Q: What does r²SCAN+rVV10//rev-vdW-DF2 give for CH3C(CH3)O* -> CH3CCH3* + O* on γ-TiAl(110) with Al termination (remark: the same calculation in rev-vdW-DF2 missed its lab check; the slab's lower magnetic state isn't used)?
A: The reaction barrier measured from the adsorbed reactant is 0.23 eV and the transition-state energy relative to the gas-phase reactant is -1.37 eV.

Q: What does harmonic transition-state theory on optB88-vdW//rev-vdW-DF2 give for CH3CH(CH3)NCCH3* dissociation to CH3CH(CH3)NCCH2* + H* on the NiSi(111) surface exposing both Ni and Si (remark: the same calculation in rev-vdW-DF2 missed its lab check on barriers)?
A: The log10 of the forward rate constant in s⁻¹ at 200 °C is 1.4, the log10 of the forward rate constant in s⁻¹ at 300 °C is 3.4, the log10 of the forward rate constant in s⁻¹ at 400 °C is 4.8 and the log10 of the reverse reaction rate per site in s⁻¹ at unit coverages and 300 °C is 3.4.

Task: estimate the DLPNO-CCSD(T)/CBS//B3LYP-D4 plus ωB97M-V/SMD solvation result for the HF-assisted [B(OH)F2-F]⁻ + H2O reaction (B–F bond cleavage, aqueous) (3 further explicit waters, etchant at 1 mol/L, dissociative path) (remark: this method missed its lab check; no saddle was found, so a constrained structure stands in for it).
Answer: Gibbs free energy of TS2 (B–O bond formation) relative to the separated reactants at 25 °C 86.3 kJ/mol

Task: estimate the DFT-r2SCAN result for an O atom (bonded to 3 Ga; 2.58 Å from the defect) at interstitial H (charge -1; as H on metal; nearest metals Ga at 1.6 Å, Ga at 2.5 Å, Ga at 2.6 Å, Ga at 2.8 Å and Ga at 3.7 Å) in amorphous-phase Ga2O3 (remark: not checked against measurements; a learned potential made the glass; usually not the lowest form at this charge; includes a lasting rearrangement of the glass; without the cell's charged background, about 0.2 eV higher per unit of positive charge; with the core hole its sign may differ).
Answer: O 1s binding energy shift without final-state effects, relative to the O average in the defect-free film 0.10 eV and O 1s binding energy shift without final-state effects, relative to the same atom in the absence of the defect -0.17 eV

Task: estimate the RPBE result for Au-vacancy-assisted migration of Au-site Cu in face-centered cubic Au (path: the lowest for long-range travel) (remark: a rival form or path lies close; the same calculation in PBEsol missed its lab check).
Answer: lowest eigenvalue of the saddle-point elastic dipole tensor relative to the orientation-averaged ground state (positive for lattice expansion) 1.1 eV, intermediate principal component of the activation elastic dipole, saddle point minus orientation-averaged ground state (positive if it expands the crystal) 1.9 eV and largest principal value of the saddle-point elastic dipole tensor relative to the orientationally averaged ground-state dipole tensor (positive for lattice expansion) 4.5 eV

Q: What does CCSD(T)//PBE0-D3(BJ) give for the gas-phase reaction SOCl2 → SCl2 + O (remark: not checked against measurements)?
A: The reaction enthalpy for bond cleavage at 298 K is 416.6 kJ/mol.

Task: estimate the B3LYP-D4/C-PCM result for the second transition state in the aqueous oxidation of the Si-H bond of Si(SiH3)(SnH3)(OH)-H (a cluster model of SiGeSn) by peracetic acid (3 further explicit waters, etchant at 1 mol/L, multistep oxidation; at this point: H-O forms, Si-H breaks, O-O breaks and H transfer).
Answer: internuclear distance of the scissile Si–H bond to the leaving group 1.534 Å and magnitude of the imaginary frequency ν‡ 519 1/cm

Task: estimate the HSE06 (partly with r²SCAN force constants) + T-matrix and Boltzmann transport result for Ni substituting for Al in wurtzite AlN (neutral, 3 unpaired electrons, 1e20 defects/cm³) (remark: the same calculation in r2SCAN missed its lab check; leaves out scattering by the defect's spin or reorientation).
Answer: mean inverse phonon lifetime at 2 THz from defect-induced force-constant changes alone 0.052 ns⁻¹, mean inverse phonon lifetime at 3 THz from defect-induced force-constant changes alone 0.25 ns⁻¹, mean inverse phonon lifetime at 4 THz from defect-induced force-constant changes alone 0.75 ns⁻¹, mean inverse phonon lifetime at 6 THz from defect-induced force-constant changes alone 4.7 ns⁻¹, mean inverse phonon lifetime at 8 THz from defect-induced force-constant changes alone 26 ns⁻¹ and mean inverse phonon lifetime at 12 THz from defect-induced force-constant changes alone 24 ns⁻¹

Task: estimate the LAK on r²SCAN geometries result for an O atom (bonded to 1 In and 2 Ga at 1.85 to 2.09 Å) in amorphous In-Ga oxide (In:Ga = 1:2) (defect-free, quenched sample 2) (remark: such values missed their lab check; a learned potential made the glass).
Answer: electric quadrupole coupling constant C_Q of the O-17 nucleus 5.58 MHz

Task: estimate the ωB97M-V/SMD//B3LYP-D4 result for the aqueous cleavage of the Si-N bond of SiCl(OH)2-NHSiH3 (a cluster model of nitride with leftover Cl) by F⁻ (3 further explicit waters, etchant at 1 mol/L, associative path) (remark: this method missed its lab check).
Answer: Gibbs free energy of association of the separated reactants into the reactant complex at 25 °C 11.9 kJ/mol, ΔG of TS1 for Si-F bond formation at 25 °C with respect to the separate reactants 23.6 kJ/mol, Gibbs free energy change for forming the intermediate adduct from the separated reactants at 25 °C -14.7 kJ/mol, G(TS2) − ΣG(isolated reactants) for Si–N bond breaking with 2 H transfers at 25 °C 73.4 kJ/mol and product-complex free energy at 25 °C, referenced to the free reactants -31.8 kJ/mol

Task: estimate the DFT-r2SCAN result for polar orthorhombic Hf0.5Zr0.5O2 (space group 29) with cation-site Sm at 6.25% and compensating O vacancies on 1.56% of the O sublattice (stress-free, one quasi-random Hf15Zr15Sm2O63 cell, lowest unconstrained path found for polarization reversal in 32 formula units) (remark: not checked against measurements).
Answer: energy barrier for polarization reversal 40.5 meV per formula unit

Task: estimate the CCSD(T)//ωB97X-D3(BJ) result for the gas-phase ion-pair formation e⁻ + InMe(NEtMe) → InMe⁻ + NEtMe⁺ (rearranged) + e⁻ (remark: not checked against measurements).
Answer: thermodynamic energy threshold E_thr at 0 K 6.16 eV

Task: estimate the B3LYP-D4/C-PCM with no outer waters result for [Ga(C6H6O7)(H2O)4]+ (solvent: water) (octahedral, singlet, ligand bound by 1 alcohol O and 1 carboxyl O, protonated at carboxyl O ×2; ligand, in any protonation state: citrate).
Answer: bond length from Ga to the ligand's alcohol O 1.896 Å, length of the bond between Ga and the carboxyl O of the ligand 1.946 Å, shortest gallium–water bond length 2.025 Å and length of the longest gallium–water bond 2.052 Å

Q: What does PBE0-D3(BJ)//ωB97X-D3(BJ) give for the vapor-phase elimination of atomic O from TaO2I to give TaOI (remark: not checked against measurements; a ground state's spin is unsure)?
A: The BDE(0 K) is 6.82 eV.

Task: estimate the transition-state theory on rev-vdW-DF2//r²SCAN+rVV10 result for bis(ethylcyclopentadienyl)ruthenium adsorbed on a full inhibitor layer of bis(dimethylamino)dimethylsilane (bound by SiMe2(NMe2)2 → SiC4H12N* + C2H6N*; 1.3 per nm²) on bare tungsten(110) (1.48 nm² cell, gas at 10 Pa) (remark: not checked against measurements; with estimated vibrations).
Answer: log10 θ_mol,eq (fractional, non-reactive) at 250 °C -9.1

Q: What does LC-ωPBE-D3(BJ)/SMD//B3LYP-D4 give for H2O2(aq) + Y(OH)2(OYF(OH)(H2O))(H2O)(aq) → YF(OH)(OOH)(H2O)(aq) + Y(OH)3(H2O)(aq) (undissociated molecules at 1 mol/L in pure water, no explicit solvent) (remark: checked against only a few measurements)?
A: The free energy of reaction ΔG_r (T = 25 °C) is 32.1 kJ/mol.

Q: What does DD-RSH-CAM give for a P interstitial defect in cubic GaAs (remark: a lower state may be missing; spin-orbit coupling matters here, and is left out; a charge may not be stable; this method missed its lab check)?
A: The (+/0) CTL above the VBM is 0.94 eV, the (+/0) CTL below the CBM is 0.63 eV, the (0/-) CTL above the VBM is 0.98 eV and the (0/-) CTL below the CBM is 0.59 eV.

Q: What does r²SCAN+rVV10 give for a bilayer of H-WSTe (S-W-Te from the bottom) on WSe2 sliding from AbA BaB to AbA CbC stacking (sites lettered from the bottom, anions in capitals, strained to a common lattice) (remark: not checked against measurements)?
A: The interlayer binding energy E_b (AbA BaB stacking) is 21.84 meV/Å², the energy barrier for sliding out of AbA BaB stacking is 20.75 meV per unit cell, the interlayer slip barrier per unit area from the AbA BaB-stacked structure is 2.166 meV/Å², the activation barrier E_a along the sliding path from AbA CbC stacking is 7.67 meV per unit cell and the maximum interlayer shear stress τ_max (from AbA BaB stacking) is 484 MPa.

Q: What does rev-vdW-DF2 give for the band of the antisymmetric deformation of CH3 bonded to Si (4 modes per cell) at the reacting site after the step O-H* + SiMe2(NMe2)2 → O-SiMe2(NMe2)* + HNMe2 on hydroxylated m-HfO2(-111) surface (OH coverage: 2.3 nm⁻² terminal, 2.3 nm⁻² bridging) (1.3 nm² cell) (remark: not checked against measurements; the product may have lower forms)?
A: The infrared intensity I_⊥ (per cell, field perpendicular to the surface plane) is 1.9 km/mol.

Task: estimate the r²SCAN + dilute-defect thermodynamics result for Al3Nb [I4/mmm] (0.2 at.% excess Al, D022 structure) (remark: this method missed its lab check on diffusion in compounds; uses lower magnetic states in which it wasn't relaxed).
Answer: effective activation energy for diffusion along c via the Nb antisite-vacancy pair at 300 °C (formation + migration) 8.38 eV

Q: What does DFT-r2SCAN give for an O atom (neighbours Ga at 1.82 Å (which has 3 O), Zn at 1.96 Å (4 O), In at 2.02 Å (4 O); 2.8 Å from the defect) at an O vacancy holding one H (charge 0; as H on metal; the missing O was bonded to 2 Ga and 1 Zn; nearest metals Ga at 1.9 Å, Zn at 2.5 Å, Ga at 2.7 Å, Zn at 3.1 Å and Zn at 3.2 Å) in amorphous indium gallium zinc oxide with an atomic ratio of In:Ga:Zn = 1:1:2 (remark: a learned potential made the glass; this form is never the stable one in HSE06)?
A: The spin-up minus spin-down s-electron count in the atomic PAW sphere is 0.005 electrons and the spin-up minus spin-down p occupancy of the atom's PAW sphere is 0.049 electrons.

Task: estimate the r²SCAN+rVV10 result for an R-type WS2 homobilayer with AbA AbA stacking (at +2% biaxial strain, sites lettered from the bottom, anions in capitals) (remark: not checked against measurements).
Answer: total energy minus that of the AbA BcB stacking sequence 70.10 meV per unit cell and interlayer separation measured between the facing planes of atoms 3.730 Å

Q: What does scalar-relativistic Hartree-Fock give for a single gas-phase pair of neutral Ti and Cs atoms (lowest electronic state found, relative to the separate atoms) (remark: not checked against measurements)?
A: The potential energy of interaction with the atoms 0.3 Å apart is 7730.1 eV, the potential energy of interaction with the atoms 0.35 Å apart is 5233.5 eV, the potential energy of interaction with the atoms 0.4 Å apart is 3694.7 eV, the potential energy of interaction with the atoms 0.45 Å apart is 2696.8 eV, the potential energy of interaction with the atoms 0.5 Å apart is 1984.5 eV and the potential energy of interaction with the atoms 0.6 Å apart is 1097.5 eV.

Q: What does LAK on r²SCAN geometries give for an O atom (bonded to 1 In, 1 Ga and 1 Zn; 3.10 Å from the defect) at an O vacancy holding two H (charge +2; as one H on metal and a hydroxyl; the missing O was bonded to 2 In and 1 Ga; nearest metals Ga at 1.8 Å, In at 2.3 Å, In at 2.4 Å, Ga at 3.2 Å and In at 3.4 Å) in InGaZnO4 in a low-density amorphous state at 5.24 g/cm³ (remark: such values missed their lab check; a learned potential made the glass)?
A: The electric quadrupole coupling constant C_Q of the O-17 nucleus is 5.03 MHz.

Task: estimate the rev-vdW-DF2 result for the reaction Al(C2H5)2(Cp)* → Al(C2H5)2* + (Cp)* on Al/Ir-terminated IrAl(110) (remark: this method missed its lab check).
Answer: reaction barrier measured from the adsorbed reactant 0.80 eV and transition-state energy relative to the gas-phase reactant -2.50 eV

Q: What does r²SCAN-D4//PBE0-D3(BJ) give for the gas-phase reaction BH2(NiPr2) → BH + HNiPr2 (remark: not checked against measurements; the program warned about an electronic state)?
A: The enthalpy of reaction at 298 K is 520.4 kJ/mol.

Q: What does r²SCAN+rVV10 give for the reaction Ta(NMe2)5 → Ta(NMe2)4* + NMe2* (Ta(NMe2)5 = pentakis(dimethylamido)tantalum) at a full inhibitor layer of (dimethylamino)trimethylsilane (bound by SiMe3(NMe2) → SiC5H14N* + ½ H2; 1.9 per nm²), less one molecule per cell, on bare ruthenium(0001) (1.57 nm² cell) (remark: an unconfirmed saddle)?
A: The length of the reacting Ta–N bond in the transition-state structure is 2.69 Å, the length of the reacting Ta–Ru bond in the transition-state structure is 3.16 Å and the length of the reacting N–Ru bond in the transition-state structure is 2.17 Å.

Q: What does PBE0-D3(BJ)/SMD//B3LYP-D4 give for the aqueous cleavage of the Si-F bond of Si(OSiH3)3-F (a cluster model of fluorinated SiO2) by H3PO4 (3 further explicit waters, etchant at 1 mol/L, associative path) (remark: this method missed its lab check)?
A: The largest free energy barrier at 25 °C measured from the reactants or any preceding minimum is 71.3 kJ/mol and the decadic logarithm of the Eyring–Polanyi rate per bond in s⁻¹ at 25 °C with etchant at 1 mol dm⁻³ is 0.3.

Q: What does DFT-HSE06 give for the Σ17 (223)[1-10] symmetric tilt grain boundary in rock-salt MgO (remark: not checked against measurements)?
A: The γ_GB is 2.343 J/m^2.

Task: estimate the LC-ωPBE-D3(BJ)/SMD//B3LYP-D4 result for the aqueous cleavage of the Ge-N bond of Ge(OH)3-NHGeH3 (a cluster model of germanium oxynitride) by acid hydrolysis with H3O⁺ (3 further explicit waters, etchant at 1 mol/L, associative path) (remark: this method missed its lab check; the change with temperature is unreliable).
Answer: decadic logarithm of the Eyring–Polanyi rate per bond in s⁻¹ at 80 °C with etchant at 1 mol dm⁻³ 5.5 and decadic logarithm of the Eyring–Polanyi rate per bond in s⁻¹ at 160 °C with etchant at 1 mol dm⁻³ 4.8

Task: estimate the ωB97X-D3(BJ) result for gaseous RhCl(CO) (name: carbonylchlororhodium) (remark: a ground state's spin is unsure).
Answer: Rh-Cl internuclear distance 2.280 Å, Rh-C internuclear distance 1.919 Å and C–Rh–Cl valence angle 180 °

Task: estimate the RPBE//rev-vdW-DF2 result for the reaction CH3OH* → CH3* + OH* on Ru/Si-terminated CsCl-type RuSi(110).
Answer: reaction barrier measured from the adsorbed reactant 1.33 eV and transition-state energy relative to the gas-phase reactant 1.30 eV